Compound, Symmetry, Functional, Plasma frequency [eV], rms band velocity at the Fermi level [×10⁵ m/s], Product of resistivity and mean free path [×10⁻¹⁶ Ω m²], "ωp,min [eV]", "ωp,max [eV]", ρ × λ (best axis) [×10⁻¹⁶ Ω m²]
C6 Cl3 Gd5, #12, r2SCAN, 2.27, 3.92, 40.5, 1.54, 2.58, 31.8
intermetallic V2W3Mo2, #12, r2SCAN, 6.45, 7.21, 9.09, 6.15, 6.69, 8.63